DFT results

compound; space group; system; method; remark; result
C54 TiSi2; Fddd; P on Ti's site; PBEsol; not checked against measurements; "lowest principal elastic dipole moment (positive sign: defect expands the lattice) -4.8 eV; P2, elastic dipole tensor eigenvalue with P1 ≤ P2 ≤ P3 (positive for expansion) 7.3 eV; largest principal value of the elastic dipole tensor (positive for lattice expansion) 8.5 eV"
partially I-substituted Si(100)-(2×1):H (one H per dimer atom, 1.7 H nm⁻² exchanged for I); -; removal of one surface atom as SiI2(g), surface unit cell of 1.18 nm²; rev-vdW-DF2//r²SCAN+rVV10; "not checked against measurements; an upper bound"; removal energy of the most easily removed site found, with surface species providing any ligands 5.66 eV
an interstitial O2 molecule in amorphous In-Ga-Zn oxide (In:Ga:Zn = 5:1:6); -; at a site beside a void where it rests at charge 0 as a triplet O2 molecule, with O bonded to Zn at 2.33 Å, and O bonded to In at 2.56 Å; HSE06; "a learned potential made the glass; not checked against measurements, and a related check on crystals missed; one site in one model; includes a lasting rearrangement of the glass"; "(0/−) thermodynamic transition level below the conduction band edge 0.73 eV; (−/2−) thermodynamic transition level below the conduction band edge 0.27 eV"
NH2OH + Si(OH)3(OSiH3) → Si(OH)3(ONH2) + SiH3(OH) (in water); -; 1 M undissociated species in pure water, implicit solvent only; ωB97M-V/SMD//B3LYP-D4; checked against only a few measurements; "ΔG_rxn at 25 °C 18.7 kJ mol⁻¹; electronic energy of reaction 20.7 kJ mol⁻¹"
rutile TiO2; P4_2/mnm, tetragonal; point defect Al_Ti, charge 0, spin 1/2, about C1 symmetry, nucleus: Ti with 6 O at 1.82 to 2.16 Å, 2.16 Å from the atom with the most spin; r²SCAN on HSE06 geometries; in a test radical the isotropic part was over 25% off the all-electron value; "isotropic hyperfine parameter a for ⁴⁷Ti 3.51 MHz; A_dip(⁴⁷Ti) (A∥ = A_iso + 2A_dip) 0.22 MHz"
the reaction CH2CHC* → CHCHC* + H* on Co/Si-terminated CoSi(100); -; -; harmonic transition-state theory on RPBE//rev-vdW-DF2; the saddle is mainly another motion than the bond's breaking; "log10 of the forward rate constant in s⁻¹ at 200 °C 4.5; log10 of the forward rate constant in s⁻¹ at 300 °C 6.0; log10 of the forward rate constant in s⁻¹ at 400 °C 7.1; 300 °C reverse rate constant per site at unit coverages, log10(k/s⁻¹) 7.5"
wurtzite InN; P63mc; As on N's site, with the pure elements as reservoirs; r²SCAN with HSE06 band edges; "an unsure finite-size correction; not converged with the cell's size; not checked against measurements"; "defect formation energy at mid-gap 1.12 eV; thermodynamically stable charge state at EF = E_VBM + Eg/2 1 e"
hexagonal TaN; P-6m2, hexagonal; WC-type phase, hydrostatic, P = 8 GPa; r²SCAN; -; "lattice parameter along the a axis 2.914 Å; c 2.867 Å"
surface reaction cyclo[CH(SiCl2)CHCHCHCH](ads) → Cp(ads) + SiCl2(ads) on Si-terminated IrSi(011) in the b < a < c setting; -; -; rev-vdW-DF2; not checked against measurements; energy change of the surface reaction, each species adsorbed on its own 0.39 eV
etch reaction of Ge(GeH3)(OH)2-GeH3 with N(CH3)4⁺/OH⁻ (germanium cluster model, Ge-Ge bond breaking, aqueous); -; 3 additional explicit water molecules, 1 M preassociated etchant, associative pathway; B3LYP-D4/C-PCM; "this method missed its lab check; ωB97M-V's barriers for Ge and SiGe are far above those from measured etch rates"; Gibbs free energy at 25 °C of the upper point relative to the lower point (points taken from the ωB97M-V barrier) 69.4 kJ mol⁻¹
amorphous WO3 with an OH density of 4.1 nm⁻², as a model of native W oxide; -; (cyclopentadienyl)trimethoxohafnium adsorbed, 1.46 nm² surface unit cell; transition-state theory on optB88-vdW//r²SCAN+rVV10; "not checked against measurements; a structure isn't fully relaxed; one patch of a glass that a learned potential made; the adsorbed molecule has a nearly broken bond"; "Arrhenius activation energy for molecular desorption (250 °C) 1.87 eV; 150 °C rate constant for desorption as the intact molecule, as log10(k/s⁻¹) 0.5; 250 °C rate constant for desorption as the intact molecule, as log10(k/s⁻¹) 4.8; 350 °C rate constant for desorption as the intact molecule, as log10(k/s⁻¹) 7.7; 450 °C rate constant for desorption as the intact molecule, as log10(k/s⁻¹) 9.7"
wurtzite GaN; P63mc; interstitial Zn; DD-RSH-CAM; this charge state isn't settled; distance between Zn and its nearest neighbor N in the +2 charge state 1.99 Å
Zn at the (10-12)[1-210] symmetric tilt grain boundary in hcp Ru; -; 1.46 solute atoms per nm²; r²SCAN; this method missed its lab check; energy change on moving the solute from its most stable bulk Ru site to the most stable segregation site (negative if bound) -0.56 eV
anatase TiO2:Sr (1 Sr replacing Ti, 1 O vacancy, 8-formula-unit cell); -; stress-free P1 structure, lowest-energy arrangement identified, parent anatase axes, a ≤ b; r²SCAN+rVV10; "not checked against measurements; the anatase cell is probably only metastable; the anatase cell is partly reconstructed; includes local shifts around the defects"; "mean Ti polar displacement ⟨ua⟩ 0.084 Å; avg. Ti polar shift ∥ b 0.098 Å; average c-axis polar displacement of titanium atoms 0.159 Å; polarization estimated from nominal ionic charges 30.8 μC/cm2"
cubic Ge; Fd-3m, cubic; substitutional V on the Ge site at the (111) extrinsic stacking fault, +1 charge state, referenced to the corresponding site in the bulk; r²SCAN (VASP); "not checked against measurements; the charge may not stay on the guest"; "segregation energy in a cubic-stacked layer 1.2 Å from the fault centre -0.008 eV; segregation energy in a hexagonally stacked layer 2.0 Å from the fault centre 0.024 eV; segregation energy in a hexagonally stacked layer 4.5 Å from the fault centre 0.004 eV; segregation energy in a cubic-stacked layer 5.3 Å from the fault centre -0.024 eV; segregation energy in a cubic-stacked layer 8.6 Å from the fault centre 0.007 eV"
amorphous Ga-Zn mixed oxide with a molar Ga-to-Zn ratio of 1:5; -; "O atom (bonded to 4 Zn; 3.60 Å from the defect) at interstitial H (charge -1; as H on metal; nearest metals Zn at 1.6 Å, Zn at 1.7 Å, Zn at 3.2 Å, Zn at 3.2 Å and Zn at 3.2 Å)"; HSE06 on r²SCAN geometries; "such values missed their lab check; a learned potential made the glass; usually not the lowest form at this charge"; electric quadrupole coupling constant C_Q of the O-17 nucleus 1.74 MHz
gaseous TiCl(NMe2)2; -; name: chlorobis(dimethylamido)titanium; B2GP-PLYP-D3(BJ)//ωB97X-D3(BJ); "not checked against measurements; a ground state's spin is unsure"; "EA (adiabatic) 0.45 eV; anion vertical electron detachment energy (VEDE) 0.88 eV"
amorphous InGaZnO4 (a-InGaZnO4); -; "O atom (bonded to 1 Ga and 2 Zn; 2.98 Å from the defect) at an O vacancy holding one H (charge -1; as H on metal; the missing O was bonded to 2 In, 1 Ga and 1 Zn; nearest metals Zn at 1.6 Å, Ga at 2.2 Å, In at 2.4 Å, Ga at 3.1 Å and In at 3.3 Å)"; r²SCAN; "not checked against measurements; a learned potential made the glass; metals trap two of the electrons, and in HSE06 such forms are almost never as stable as charge +1; without the cell's charged background, about 0.2 eV higher per unit of positive charge; with the core hole its sign may differ"; "initial-state O 1s binding energy relative to the average for oxygen in the defect-free film -0.46 eV; O 1s binding energy shift without final-state effects, relative to the same atom in the absence of the defect -0.17 eV"
amorphous In-Zn mixed oxide with a molar In-to-Zn ratio of 1:1; -; "O atom (bonded to 4 In; 3.83 Å from the defect) at interstitial H (charge -1; as H on metal; nearest metals In at 1.8 Å, Zn at 2.3 Å, Zn at 2.7 Å, Zn at 2.9 Å and Zn at 3.0 Å)"; r²SCAN; "such values missed their lab check; a learned potential made the glass; usually not the lowest form at this charge; includes a lasting rearrangement of the glass"; "electric quadrupole coupling constant C_Q of the O-17 nucleus 0.96 MHz; electric-field-gradient (EFG) asymmetry η 0.35"
amorphous phase of In-Ga-Zn-O with 3:1:2 cation stoichiometry; -; "Ga atom (bonded to 4 O; 3.79 Å from the defect) at interstitial H (charge -1; as H on metal; nearest metals Zn at 1.7 Å, Zn at 1.7 Å, In at 3.0 Å, In at 3.2 Å and Ga at 3.3 Å)"; r²SCAN; "such values missed their lab check; a learned potential made the glass; the structure isn't a minimum in HSE06; usually not the lowest form at this charge; includes a lasting rearrangement of the glass"; "NQCC C_Q for Ga-71 -13.1 MHz; electric-field-gradient (EFG) asymmetry η 0.30"
surface reaction CH3C(O)CC(CH2)O* + O* ⟶ CH3C(O)CC(CH)O* + OH* on the Ir(211) slab; -; -; RPBE//rev-vdW-DF2; not checked against measurements; energy change of the surface reaction, each species adsorbed on its own 0.15 eV
gas-phase DI process e⁻ + SO2(OH) → 2e⁻ + SO2⁺ + OH; -; -; PBE0-D3(BJ)//ωB97X-D3(BJ); not checked against measurements; thermochemical threshold Eth(0 K) 13.57 eV
monoclinic HfO2; -; H_i–N_i pair, spin state with total moment 1 μB for defect charge -1 and 0 μB for defect charge -2, metastable form of the defect at charge -2; HSE06; "one charge is never the lowest (negative U); the same atoms are lower as another defect; the host also self-traps holes; such energies were too low in their lab check"; "photon energy of vertical emission on hole capture at charge -2, if radiative 1.29 eV; vertical excitation energy from the VBM to the defect level, initial charge state -1 4.58 eV"
the gas-phase dissociative electron attachment e⁻ + InCl2(NiPr2) → InCl2 + NiPr2⁻; -; -; PBE0-D3(BJ)//ωB97X-D3(BJ); not checked against measurements; thermochemical threshold Eth(0 K) 1.64 eV
isolated neutral Se–W atom pair; -; lowest state found, impact parameter b = 0, vs. Ecm; scalar-relativistic LDA; "not checked against measurements; lacks spin-orbit coupling, which matters here"; "internuclear separation at closest approach for E = 1 eV 1.711 Å; internuclear separation at closest approach for E = 3 eV 1.667 Å; internuclear separation at closest approach for E = 10 eV 1.558 Å; internuclear separation at closest approach for E = 30 eV 1.388 Å; internuclear separation at closest approach for E = 100 eV 1.141 Å; internuclear separation at closest approach for E = 300 eV 0.904 Å"
orthorhombic W2CoB2; Immm, orthorhombic; monocrystalline with (110) top facet, current flow along [1-11], zero surface specularity; r²SCAN + a Boltzmann size-effect model; "not checked against measurements; its bulk resistivity comes from a calculation that missed its lab check"; "295 K resistivity of a 5 nm-thick film 34.0 μΩ cm; 295 K resistivity of a 10 nm-thick film 27.4 μΩ cm; 295 K resistivity of a 20 nm-thick film 24.1 μΩ cm"
acac* + CH3CH2OH* → Hacac* + CH3CH2O* on Ni(111); -; Hacac: acetylacetone (enol), acac: acetylacetonate; r²SCAN+rVV10//rev-vdW-DF2; not checked against measurements; energy change of the surface reaction, each species adsorbed on its own -0.16 eV
heavily hafnium-doped SnO2 (P42/mnm) with 2.08% tin-site substitution (5.7×10²⁰ cm⁻³); -; periodically repeated neutral dopants, lattice constants fixed at the undoped r2SCAN values, no SOC; TASK on r²SCAN geometries; not checked against measurements; "doping-induced valence band edge shift (aligned at the host cores) -0.001 eV; retained spectral weight at the valence band maximum (VBM) 100 %; Hf-projected weight of the valence-band edge 0.0 %; host-core-aligned shift of the conduction band minimum (CBM) with doping 0.079 eV; Bloch character retained by the conduction band edge 98 %; Hf contribution to the conduction band minimum 0.4 %"
amorphous Ga-Zn mixed oxide with a molar Ga-to-Zn ratio of 5:1; -; "Zn atom (bonded to 4 O; to 5 O without the defect; 2.54 Å from the defect) at an O vacancy (charge +2; the missing O was bonded to 2 Ga and 2 Zn; nearest metals Ga at 2.2 Å, Ga at 2.4 Å, Zn at 2.5 Å, Zn at 2.7 Å and Ga at 3.0 Å)"; r²SCAN; "not checked against measurements; a learned potential made the glass; includes a lasting rearrangement of the glass; without the cell's charged background, about 0.2 eV higher per unit of positive charge; with the core hole its sign may differ"; "initial-state Zn 1s binding energy relative to the average for zinc in the defect-free film 0.25 eV; Zn 1s binding energy shift without final-state effects, relative to the same atom in the absence of the defect 0.25 eV"
amorphous phase of In-Ga-Zn-O with 5:1:3 cation stoichiometry; -; 24 Zn atoms, quenched sample no. 1, free of defects; r²SCAN; "not checked against measurements; a learned potential made the glass"; "SD over atoms of the Zn 1s chemical shift (initial state) 0.31 eV; min. Zn 1s ΔEB (initial state, vs. mean) -0.42 eV; maximum ΔEB(Zn 1s) (initial-state, relative to the atoms' mean) 0.96 eV"
gaseous Pb2Br4 in the saturated vapor over solid PbBr2; -; chain structure, space group Pnma, 4 formula units per primitive cell; r²SCAN-D4//rev-vdW-DF2; "the same calculation in rev-vdW-DF2 missed its lab check on differences between like compounds; melting and decomposition are ignored; the crystal's vibrations may need more k-points"; yi at T_sat(1 Torr) 0.061
free-standing (100) film of 4 cation layers cut from body-centred tetragonal (P42/mnm) AlN; -; bare slab, Miller indices for a 5.3 × 5.3 × 3.1 Å cell; r²SCAN+rVV10; "not checked against measurements; the k-mesh can miss a band edge"; electron affinity from the bulk CBM, averaged over both surfaces 1.67 eV